Calculated properties

Ti2VSi3 (space group #38); BLYP; mean density of states in a window of roughly ±0.2 eV centred on EF 0.651 states/eV per atom
Hf3Rh2NiGa3 (space group #189); HSE12s; mean density of states in a window of roughly ±0.2 eV centred on EF 0.386 states/eV per atom
TlAlMo2O8 (space group #164), neutral oxygen vacancy (V_O) (2-fold site), cell size N_atoms = 36; r2SCAN; mean outward displacement of first-shell atoms from the defect site 0.167 Å; maximum host-atom displacement Δr_max 0.282 Å
(100) VAu3 surface (space group #129), 9.3 Å thick; LDA (remark: doubtful: it includes the strain energy of another functional's geometry); surface energy 1.79 J/m^2